Compound & Symmetry & Functional & Remark & Result \\
\hline
AuAgBa₂ & Pmc2₁ & r2SCAN meta-GGA & - & volume-normalised absorption cross-section of a small spherical particle in water over 400–700 nm 36 μm²/μm³; volume-normalised absorption cross-section of a small spherical particle in water over 700–1350 nm 8.1 μm²/μm³ \\
Mg15Al & P-6m2 & r2SCAN meta-GGA & - & resistivity × MFP, worst axis 13.3 ×10⁻¹⁶ Ω m² \\
ZnCu₂Ba & Pmmn & r2SCAN meta-GGA & - & volume-normalised absorption cross-section of a small spherical particle in water over 400–700 nm 33 μm²/μm³; volume-normalised absorption cross-section of a small spherical particle in water over 700–1350 nm 4.5 μm²/μm³ \\
GaCsGeO₄ & P6₃ & r2SCAN meta-GGA & - & germanium 4s occupation number per atom 0.5; Ge 4s-band center vs. VBM (occupied states) -6.85 eV; germanium 4p occupation number per atom 1.0; Ge 4p-band center vs. VBM (occupied states) -3.54 eV; oxygen 2p occupation number per atom 5.1; O 2p-band center vs. VBM (occupied states) -1.67 eV \\
Pt5SiSb & P4/mmm & r2SCAN meta-GGA & - & Pt 5d PDOS at EF (states/eV/Pt atom) 0.36; Si 3p PDOS at EF (states/eV/Si atom) 0.072; Sb 5s PDOS at EF (states/eV/Sb atom) 0.079; Sb 5p PDOS at EF (states/eV/Sb atom) 0.54 \\
HfCrSe₄ & P2/m & r2SCAN+rVV10 & - & chromium 3d occupation number per atom 4.8; centre of gravity of the occupied Cr 3d states with respect to the Fermi energy -2.01 eV; hafnium 5d occupation number per atom 2.7; selenium 4p occupation number per atom 4.4; centre of gravity of the occupied Se 4p states with respect to the Fermi energy -2.52 eV \\
W₂Ca₂SrRa₃O₁₂ & R3 & r2SCAN meta-GGA & - & E_form -3.01 eV/atom \\
Th₂CeBa₃N₆ & C2/m & r2SCAN meta-GGA & - & hole mass 18° off the a-axis 0.62 mₑ; effective hole mass parallel to b 0.71 mₑ; valence-band hole effective mass at an angle of 18° to the reciprocal axis c* 0.81 mₑ \\
PtIr₃ & R3̄m & r2SCAN meta-GGA & - & reflectance (λ = 450 nm) 75 %; reflectance (λ = 550 nm) 75 %; reflectance (λ = 633 nm) 77 %; reflectance (λ = 650 nm) 77 % \\
Al₂AgMn & P4/mmm & r2SCAN meta-GGA & metallic, and in good metals electrons carry most of the heat & K/μ 1.75; speed of sound (longitudinal) 5.59 km/s; transverse sound velocity 3.19 km/s; average sound velocity 3.54 km/s; Debye characteristic temperature 428 K; minimum phonon thermal conductivity 1.1 W m-1 K-1 \\
NiPbO₃ & R3c & r2SCAN+U & - & hole effective mass in the ab plane 5.0 mₑ; hole effective mass along c 3.2 mₑ \\
Sc₆GeTe₅ & C2/m & r2SCAN meta-GGA & - & volume-normalised absorption cross-section of a small spherical particle in water over 400–700 nm 12 μm²/μm³; volume-normalised absorption cross-section of a small spherical particle in water over 700–1350 nm 13 μm²/μm³ \\
ZnAu₂Ag & Imm2 & r2SCAN meta-GGA & - & unscreened plasma frequency 8.35 eV; rms electron group velocity at EF 12.7 ×10⁵ m/s; bulk resistivity × electron mean free path 9.14 ×10⁻¹⁶ Ω m²; minimum unscreened plasma frequency 7.75 eV; highest plasma frequency ωp in any direction 9.08 eV; ρλ along the most favorable axis 7.79 ×10⁻¹⁶ Ω m² \\
AuNaH₃ & P1̄ & HSE06 hybrid DFT & - & calculated Eg 2.55 eV \\
CsTiSbO4 & P21/m & r2SCAN+rVV10 shifted to the HSE06 gap & - & photon energy at which the direct absorption coefficient reaches 1 μm⁻¹ 4.42 eV; calculated absorption threshold measured from the band-gap energy 0.08 eV; photon energy at which the direct absorption coefficient reaches 10 μm⁻¹ 4.56 eV; coefficient of direct absorption for 589 nm light 0.00 per μm; η_max of an ideal 0.5 μm thick solar cell (direct transitions only) 0.0 % \\
SnNiZr₁₀Sb₄ & I422 & r2SCAN meta-GGA & - & calculated Eg 0.00 eV \\